hafnium zirconate [Pc, no. 7], complex of an O-site vacancy and an interstitial H atom (V(O)–H(i)), polar orthorhombic phase, Hf and Zr in alternate (001) planes, charge -2, spin 1/2, on the O site with 1 Hf and 2 Zr at a mean 2.11 Å, about C1 symmetry, nucleus: Zr with 1 H at 2.10 Å and 6 O at 2.10 to 2.75 Å, 3.17 Å from the atom with the most spin | DD-PBE0 on HSE06 geometries (remark: hardly checked against measurements for such a metal; much of the isotropic part may be the PAW potential's error; the isotropic part is numerically unsure by about 3 MHz; the orbital term is left out, and may be large; the isotropic part lacks core polarization) | isotropic ⁹¹Zr hyperfine coupling a: -42.7 MHz
monoclinic zirconium oxide [P21/c, no. 14], O self-interstitial (O(i)), charge -1, spin 1/2, about C1 symmetry, nucleus: Zr with 8 O at 2.08 to 2.33 Å, 2.11 Å from the atom with the most spin | DD-PBE0 on HSE06 geometries (remark: this charge is never the stable one; the isotropic part is numerically unsure by about 3 MHz; the isotropic part lacks core polarization) | isotropic ⁹¹Zr hyperfine coupling a: 14.8 MHz
zirconium(IV) silicate [I41/amd, no. 141], Si-site vacancy (V(Si)), charge -3, spin 1/2, about Cs symmetry, nucleus: Zr with 8 O at 1.91 to 2.37 Å, 4.52 Å from the atom with the most spin | r2SCAN on HSE06 geometries (remark: this charge is never the stable one; the isotropic part is numerically unsure by about 3 MHz; the isotropic part lacks core polarization; in a test radical the isotropic part was over 25% off the all-electron value) | isotropic ⁹¹Zr hyperfine coupling a: -4.32 MHz